Calculated properties

NaCl-type indium monoselenide, ε_[001] = +2%, uniaxial by rev-vdW-DF2 -> average volume per atom 26 Å3/atom